Simulation summary

With r2SCAN+rVV10, we obtain for a SnO2(100)/Si(111) stack, coincidence cell 3 a work of separation W_sep of 2.85 J/m^2, a shortest interfacial contact distance of 1.64 Å and an interface dipole of 1.08 eV.

Calculations on a TaC(100)/NaScO2(10-14) stack with r2SCAN+rVV10 (remark: this method failed a lab check: work of separation) yield a work of separation W_sep of 2.36 J/m^2.

With r2SCAN+rVV10, we obtain for an Al(100)/CrB(010) stack, coincidence cell 4 a work of separation W_sep of 5.04 J/m^2, a shortest interfacial contact distance of 2.31 Å and a contact potential V_c of 0.223 eV.

Calculations on a Ta(110)/La2Si2O7(011) stack with r2SCAN+rVV10 (remark: this method failed a lab check: work of separation) yield a work of separation W_sep of 1.23 J/m^2.

Calculations on Fm-3m Cu(100) on P2/c ScNbO4(110), fit 2 with r2SCAN+rVV10 (remark: this method failed a lab check: work of separation) yield a work of separation W_sep of 0.908 J/m^2.

With r2SCAN+rVV10, we obtain for a Zr(10-11)/As2Se3(010) stack (remark: this method failed a lab check: work of separation) a work of separation W_sep of 3.81 J/m^2.

With r2SCAN+rVV10, we obtain for a ZrCl2(0001)/ZnO(11-20) stack, coincidence cell 3 a work of separation W_sep of 0.312 J/m^2, a shortest interfacial contact distance of 3.05 Å and an interface dipole of -0.329 eV.

With r2SCAN+rVV10, we obtain for a ZrGeO4(112)/SnTe(110) stack, coincidence cell 2 a work of separation W_sep of 0.896 J/m^2, a shortest interfacial contact distance of 2.12 Å and an interface dipole of 0.537 eV.

With r2SCAN+rVV10, we obtain for a Nb6C5(11-1)/cubic LaAlO3(110) stack (remark: this method failed a lab check: work of separation) a work of separation W_sep of 2.14 J/m^2.

With r2SCAN+rVV10, we obtain for a Na(110)/V3Sn(100) stack a work of separation W_sep of 1.23 J/m^2, a shortest interfacial contact distance of 3.12 Å and a contact potential V_c of -1.52 eV.

With r2SCAN+rVV10, we obtain for a ZnP2(001)/AlInP2(001) [zincblende (100)] stack a work of separation W_sep of 0.568 J/m^2, a shortest interfacial contact distance of 2.46 Å and an interface dipole of 0.0340 eV.

Calculations on an In(101)/LaRh(010) stack with r2SCAN+rVV10 yield a work of separation W_sep of 1.86 J/m^2, a shortest interfacial contact distance of 2.70 Å and a contact potential V_c of 1.14 eV.